Simulation summary

AlMoO4(IO3) [P3] | r2SCAN+D4 | formation energy -1.7 eV/atom
PbHgF4 (lead mercury fluoride) [Fddd] | DFT-r2SCAN | formation energy -2.1 eV/atom
Ca5PdSn2 [Fmmm] | DFT-r2SCAN | formation energy -0.7 eV/atom
CsNbO3 [P4mm] | DFT-HSE06 | calculated least direct gap 3.99 eV
Li5Ca3MnN6 (lithium calcium manganese nitride) [P31m] | the RPA on formation and cohesion (on PBEsol's orbitals) | cohesive energy by the RPA 3.52 eV per atom
LiHoP2S6 [P-31c] | r2SCAN+rVV10 | volume 22 Å³/atom
K3N [P4/mmm] | r2SCAN+rVV10 | formation energy 0.4 eV/atom
MoHg2P2S2 [P3m1] | r2SCAN+rVV10 | density 7.02 g/cm³ | cohesive energy 3.35 eV/atom
IrO2F2 [I4_1md] | DFT-r2SCAN | largest altermagnetic splitting 0.16 eV | mean altermagnetic splitting 0.037 eV | lead of the best altermagnetic order over the best other 18.5 meV per magnetic atom
Mg2In2Te5 (magnesium indium telluride) [C2] | DFT-PBE | formation energy -0.6 eV/atom
CsBaBr3 (cesium barium bromide) [Pnma] | DFT-r2SCAN | volume 41 Å³/atom
K2F5 (potassium fluoride) [C2/m] | r2SCAN+rVV10 | shear modulus 10 GPa | Young's modulus 26 GPa
AlCrVO7 (aluminum chromium vanadium oxide) [P1] | r2SCAN+U | density 2.26 g/cm³ | energy above competing phases 65 meV/atom
FeF4 [P21/c] | DFT-HSE06 | narrowing of the HSE06 gap on aligning the spins 1.26 eV | HSE06 gap with parallel spins 1.93 eV
Ba2PbCl6 [P-62m] | DD-RSH-CAM with spin-orbit coupling | calculated band gap 5.4 eV
ZnInAlSe4 [I-4] | DFT-HSE06 | formation energy -0.9 eV/atom